## MgYLa2SiN5 (P-1)
r2SCAN+rVV10 results
magnetic moment per atom: 0.00 μB/atom

## GeNb6O16 (C2/c)
r²SCAN results
magnetic moment per atom: 0.00 μB/atom

## SnTiMg2O6 (R3)
r²SCAN results
magnetic moment per atom: 0.00 μB/atom

## Ga3Zr (I4/mmm)
r²SCAN results
magnetic moment per atom: 0.00 μB/atom

## Fe3V17Sb16 (P2)
r²SCAN results
magnetic moment per atom: 0.00 μB/atom

## AlLaN2 (P212121)
r²SCAN results
magnetic moment per atom: 0.00 μB/atom

## In6HgTe4 (P-1)
r2SCAN+rVV10 results
magnetic moment per atom: 0.00 μB/atom

## Pt24Sc8B (P63mc)
r²SCAN results
magnetic moment per atom: 0.00 μB/atom